r2SCAN predicts that one O atom captured by the B monovacancy in TaB₂ (P6/mmm) (O adjacent to 1 B) (remark: the real crystal is probably full of vacancies, unlike this ideal one) has an O vibrational energy ħω (lowest of three modes, frozen host lattice) of 49 meV, a second-lowest of the three local vibrational mode energies of O (host atoms fixed) of 69 meV and a highest of the three localised-mode energies of oxygen (frozen host) of 89 meV.